First-principles data

1. AlN [P6_3/mmc]: HSE06@PBE calculated VBM–CBM gap 6.21 eV; vs expt.: AlN (phase not stated): band gap = 6.3 eV (5 K)
2. AgPd3Zn4 [R-3m], 2 GPa: DFT (PBEsol) change in cell volume -1.324 %
3. MgCdZn2O4 [Amm2]: DFT (PBEsol) cell parameter a 3.319 angstrom, unit-cell edge length b 7.854 angstrom, c-axis length 8.265 angstrom, mass density 5.110 g/cm³, mean nearest-neighbour distance 1.989 angstrom, minimum first-shell distance around Cd 2.122 angstrom
4. Sr2TiNbO6 [P4/mmm]: MACE-MPA-0 (machine-learned potential) lowest ω_opt(Γ) (< 0 if imaginary) 72.77 cm⁻¹
5. Al4PSb3 [Amm2], lattice fixed to that of Ga4PSb3: DFT (PBE) electron band mass 0.13 mₑ
6. GeSi7 [Amm2]: rSCAN (remark: doubtful) electron band mass 0.33 mₑ
7. PbSb2O6-type CaSb2O6, (10-10) in-plane biaxial strain of +1.6%: HSEsol calculated E_g (direct) 4.679 eV
8. HfZr2GeO8 [Amm2]: PET-OMat-S+D3(BJ) (machine-learned potential) atomic volume 11.1 Å3/atom
9. Cr5S8 [P-3m1], 2 GPa: r2SCAN+rVV10 density of states within about 0.4 eV of the Fermi energy 0.330 states/eV per atom, spin polarization P close to the Fermi level 84.13 %, largest local spin magnetic moment μ_spin 2.935 μ_B
10. GaAlN2 [R3m], lattice fixed to that of InAlN2: DFT (PBE) (remark: without LO-TO splitting) highest-frequency Γ mode without LO–TO splitting 551 cm⁻¹
11. Bi2InSbS6, 2D form: DFT-LDA (remark: doubtful) electron affinity (EA) 5.45 eV
12. Mo4Nb2N3 [C2/m]: SCAN density of states within about 0.2 eV of the Fermi energy 0.566 states/eV per atom
13. Rb3ScCl6 [Fm-3m]: B3LYP calculated E_g (direct) 5.983 eV
14. delta-WN [P-6m2], 8 GPa: DFT (PBE) cell parameter a 2.845 angstrom, c-axis length 2.889 angstrom, mass density 16.22 g/cm³, mean nearest-neighbour distance 2.187 angstrom, minimum first-shell distance around W 2.187 angstrom, longest W–X distance (X = first-shell neighbor) 2.187 angstrom; vs expt.: WN (hP2, P-6m2) at ambient pressure: a = 2.9 Å; WN (hexagonal, P-6m2) at ambient pressure: density = 15940 kg/m³
15. As2Se3, sheet: DFT-LDA (remark: without LO-TO splitting) highest-frequency Γ mode without LO–TO splitting 294 cm⁻¹
16. cubic BaSnO3, input structure in space group P4mm: HSE06@PBE calculated VBM–CBM gap 2.51 eV; vs expt.: band gap = 3.1 eV (perovskite)